Simulation summary

[r2SCAN] Ca2Sn3 [Cmce]: computed band gap = 0.00 eV
[r2SCAN] ordered MgIn0.2Ga0.8 [P4/mmm]: computed band gap = 0.00 eV